DD-PBE0 on HSE06 geometries predicts that Co at an interstitial site in diamond cubic Si (charge 0, spin 1/2, about D3d symmetry, nucleus: Co with 6 Si at 2.33 Å, part of the defect and with the most spin) (remark: not checked against measurements; not HSE06's ground state) has a quadrupole coupling eQVzz/h of ⁵⁹Co of 200 MHz.